Calculated properties

ZnSe [P63/mmc] was studied in r²SCAN+rVV10, where its total energy per atom referenced to the zinc-blende (B3) structure equals 303.9 meV per atom.
Within GGA-PBE, rock-salt cadmium(II) sulfide [Fm-3m] (started as Pmmn) (remark: doubtful: it includes the strain energy of another functional's geometry) is found to have a total energy per atom referenced to the zinc-blende (B3) structure of 137.7 meV per atom.
BP [P63/mmc] was studied in rSCAN (remark: doubtful: it includes the strain energy of another functional's geometry), where its total energy per atom referenced to the zinc-blende (B3) structure equals 388.0 meV per atom.
Within r²SCAN, moissanite-6H (carborundum) (started as P63mc) (remark: doubtful: it includes the strain energy of another functional's geometry) is found to have a total energy per atom referenced to the zinc-blende (B3) structure of -0.21 meV per atom.
rhombohedral gallium(III) phosphide [R-3m] was studied in GGA-PBE (remark: doubtful: it includes the strain energy of another functional's geometry), where its total energy per atom referenced to the zinc-blende (B3) structure equals 120.5 meV per atom.